First-principles data

[RPBE] Pd diffusion along the coincidence interface of Rh(111) with O-terminated α-quartz SiO2(0001), matched at 13:4 surface cells, rotated by 13.9°, SiO2 strained by -1.5% and -1.5% (remark: the same calculation in r2SCAN missed its lab check; an idealized interface): activation energy including any defect formation (along [-101]) = 2.12 eV, activation energy including any defect formation (along [1-21]) = 2.12 eV, activation energy in the easiest direction minus the bulk's = -1.20 eV, activation energy in the easiest direction minus the bulk's, plus the segregation energy = -1.74 eV
[r2SCAN on r2SCAN+rVV10 geometries] a-InGaZnO₄, reaction Zn-O + H2S → Zn-SH + H-O of one molecule with one Zn-O bond, at one 1.97 Å bond picked for a low transition state and for a low product, with the attacked Zn bonded to 4 O, and the leaving O to 2 Zn and 2 In at angles of 84°, 113° and 166° to the bond (remark: the same calculation in r2SCAN+rVV10 missed its lab check on reaction energies; a learned potential made the glass; other bonds change too; the search is unsure in glasses with a metal; the attacked bond doesn't fully break): reaction energy (from the free gas and the empty glass, negative if favourable) = 0.16 eV
[r2SCAN meta-GGA] non-crystalline Ga-Zn oxide of metal composition Ga:Zn = 1:1, O atom (bonded to 2 Ga and 1 Zn; 3.90 Å from the defect) at an O vacancy holding one H (charge +1; as H on metal; the missing O was bonded to 2 Ga and 1 Zn; nearest metals Zn at 1.9 Å, Ga at 2.0 Å, Ga at 3.1 Å, Zn at 3.3 Å and Zn at 3.5 Å) (remark: such values missed their lab check; a learned potential made the glass): quadrupole coupling C_Q of ¹⁷O = 4.98 MHz, field-gradient asymmetry η = 0.50
[transition-state theory on r2SCAN+rVV10 with PBEsol's prefactor] Pt/Ti(0001) (single adatom, 3% biaxial compression) (remark: not checked against measurements; probably depends on the cell's size; the clean slab's structure differs between functionals): rate per path of hopping in the easiest direction (25 °C) = 2.6e+08 s⁻¹, rate per path of hopping in the easiest direction (100 °C) = 1.6e+09 s⁻¹, rate per path of hopping in the easiest direction (250 °C) = 1.2e+10 s⁻¹, rate per path of hopping in the easiest direction (400 °C) = 3.8e+10 s⁻¹
[harmonic transition-state theory on rev-vdW-DF2] the reaction Mo(NH2)(HI)I3* → Mo(NH2)I3* + HI* on Mo/N-terminated β-Mo2N(001) (remark: this method missed its lab check on barriers; the program warned about an electronic state; only an estimate, as no saddle converged): log10 of the forward rate constant in s⁻¹ (200 °C) = 10.8, log10 of the forward rate constant in s⁻¹ (300 °C) = 11.1, log10 of the forward rate constant in s⁻¹ (400 °C) = 11.3
[r2SCAN+rVV10] chlorine-terminated m-HfO₂(1̄11) with a Cl surface density of 9.2 nm⁻², ligand transfer Cl* + HBr → Br* + HCl, which hands Br to a top Hf atom (originally bonded to 4 O and 3 Cl), simulation cell with a 1.31 nm² cross-section parallel to the surface (remark: a far lower form of the product probably exists; includes the strain of a crowded layer): zero-point correction to the reaction energy (from the separated reactants to the separated products) = 0.01 eV
[PBE0-D3(BJ)//ωB97X-D3(BJ)] gaseous Cr(CO)5(PH3), name: pentacarbonyl(phosphine)chromium (remark: not checked against measurements): adiabatic electron affinity (the anion is in loosely held pieces) = 0.81 eV, anion vertical detachment energy (the anion is in loosely held pieces) = 2.43 eV
[r2SCAN with HSE06 band edges] rhombohedral BaO₃Ti, Nb substituting for Ba (Nb_Ba), dopant-favourable growth limit, (Δμ_Nb, Δμ_Ba) = (-0.12, -2.32) eV with respect to the elements (remark: not checked against measurements): formation energy with Fermi level at valence band top (charge +3) = -6.77 eV, formation energy with Fermi level at valence band top (charge +2) = -4.30 eV, formation energy with Fermi level in mid gap = -0.83 eV
[HSE06 on r2SCAN geometries] amorphous multicomponent oxide with In, Ga and Zn cations in a mole ratio of 3:2:1, In atom (bonded to 5 O; 2.64 Å from the defect) at an O vacancy (charge +2; the missing O was bonded to 4 In; nearest metals In at 2.4 Å, In at 2.4 Å, In at 2.6 Å, In at 2.7 Å and Ga at 3.3 Å) (remark: such values missed their lab check, which had only other elements; a learned potential made the glass; includes a lasting rearrangement of the glass): quadrupole coupling C_Q of ¹¹⁵In = 248 MHz
[RPBE//r2SCAN+rVV10] AlN(0001)-(2×2):H with N adatoms, reaction Al(CH3)3(g) + H* → Al(CH3)2* + CH4(g) (exchange with a surface group; the molecule's C atom bonds to the surface group's H atom, and the rest of the molecule stays on the surface) at a surface N adatom, cell cross-section 1.00 nm² parallel to the surface (remark: not checked against measurements): activation barrier (largest rise from a minimum to a saddle) = 1.47 eV
[r2SCAN+rVV10] a free-standing (111) film of 5 cation layers cut from cubic (fluorite, Fm-3m) CeO2, with 3 × (O replaced by NH) on each face per 51 Å² cell (remark: not checked against measurements; sensitive to the arrangement of H; the k-mesh can miss a band edge): electron affinity (from the bulk band edge, mean of both faces) = 3.60 eV
[DFT (PBEsol)] silicon (001) (clean, 2x1 reconstruction), band of the Ge-H stretch of GeH2 bonded to Ge (the lower in wavenumber of 2 such; one mode per cell) at the reacting site after the step Ge2H6(g) → Ge2H5* + H* (at the two atoms of one dimer (bare Si and bare Ge)), cell covering 2.4 square nanometres (remark: the product may have lower forms): harmonic wavenumber = 1946 cm-1
[HSE06 on r2SCAN geometries] amorphous multicomponent oxide with In, Ga and Zn cations in a mole ratio of 1:2:1, O atom (bonded to 2 In and 1 Ga; 2.66 Å from the defect) at an O vacancy (charge +2; the missing O was bonded to 2 In, 1 Ga and 1 Zn; nearest metals Ga at 2.1 Å, In at 2.3 Å, Zn at 2.6 Å, In at 3.1 Å and Zn at 3.3 Å) (remark: such values missed their lab check; a learned potential made the glass): quadrupole coupling C_Q of ¹⁷O = 4.63 MHz
[rev-vdW-DF2] the transition state for diffusion of N into the Al-terminated Al3Ta(110) surface, the most weakly bound atom of an adsorbed layer of 4.3 N atoms/nm² (3 per cell), with the others left on the surface, between its most stable site up to 2.15 Å deep and that 2.15 to 5 Å deep: largest displacement of a host atom (in the cell, from all its N atoms together) = 0.42 Å, strain energy of the host lattice (in the cell, from all its N atoms together) = 2.02 eV
[HSE06 hybrid DFT] O vacancy with 2 N in place of 2 O beside it near the interface of amorphous La₂O₃ on amorphous SiO₂, 1.8 Å deep in a-La₂O₃, measured from interface 1 (remark: one site in one model; involves a charge at which two N have bonded as N2 or its anion; the defect moves or rebonds away from this site; this method missed its lab check): isotropic N-14 hyperfine coupling of the atom with the most spin (charge state +5) = 8.2 MHz
[DFT (PBEsol)] MgO (Fm-3m), Hf on Mg's site, charge +1, 1 unpaired electron (remark: the force constants are rough; sensitive to a small gap between the defect's levels): stretching force constant between Hf and O (the 2 nearest O) = 6.8 eV/Å², stretching force constant between Hf and O (the 3rd to 6th nearest O) = 6.8 eV/Å²